Calculated properties

| compound | space group | theory | remark | result |
|---|---|---|---|---|
| cubic LiYPtGe | No. 216 | DFT-r2SCAN | - | energy above hull (E_hull) 80 meV/atom; energy of cohesion 4.71 eV per atom; crystallographic density D_x 8.78 g/cm³; spin-orbit-corrected formation energy per atom -0.882 eV per atom |
| orthorhombic BaCuCmTe3 | No. 63 | r²SCAN+rVV10 | - | stiffness matrix element C11 82.8 GPa; stiffness matrix element C12 30.3 GPa; stiffness matrix element C13 16.2 GPa; stiffness matrix element C22 55.5 GPa; stiffness matrix element C23 26.3 GPa; stiffness matrix element C33 80.5 GPa |
| monoclinic V3SBr4Cl3 | No. 8 | r²SCAN+U+rVV10 | - | occupation n_3d per V atom 3.5; mean energy of the filled vanadium 3d states measured from the valence band edge -1.89 eV; occupation n_3p per S atom 4.6; mean energy of the filled sulfur 3p states measured from the valence band edge -2.08 eV; occupation n_4p per Br atom 5.4; mean energy of the filled bromine 4p states measured from the valence band edge -2.52 eV |
| Mn2CoB2 | Cmmm | DFT-r2SCAN | metallic, and in good metals electrons carry most of the heat | bulk modulus divided by modulus of rigidity 1.36; P-wave velocity V_P 7.96 km s⁻¹; transverse elastic wave velocity v_t 4.85 km s⁻¹; v_m 5.36 km s⁻¹; Debye temp. 762 K; lower limit of lattice thermal conductivity 2.2 W/m-K |